First-principles data

CsZnInP2 [C2/m], (100) surface, 13.3 Å film by HSE06 hybrid DFT → surface energy 0.42 J/m²
Hf2TiNbN4 [I-4m2], (100) surface, 4.4 Å film by DFT (PBEsol) → surface energy 1.54 J/m²
IrPd5 [P-6m2], (11-20) surface, 6.8 Å film by DFT (PBEsol) → surface energy 2.08 J/m²
YIrZn [Cmcm], (100) surface, 8.3 Å film by r²SCAN-L (remark: doubtful: it includes the strain energy of another functional's geometry) → surface energy 1.38 J/m²
AlBN2 [Pc], (010) surface, 11.3 Å film by DFT-LDA (remark: doubtful: it includes the strain energy of another functional's geometry) → surface energy 2.72 J/m²
LiLa2SbO6 [P2_1/c], (010) surface, 8.6 Å film by DFT (PBEsol) → surface energy 1.16 J/m²
Ta6W5Mo [Immm], (010) surface, 20.4 Å film by r2SCAN meta-GGA → surface energy 3.07 J/m²
ordered Hf0.5Ti0.5B2 [I-4m2], (100) surface, 9.5 Å film by r2SCAN meta-GGA → surface energy 3.76 J/m²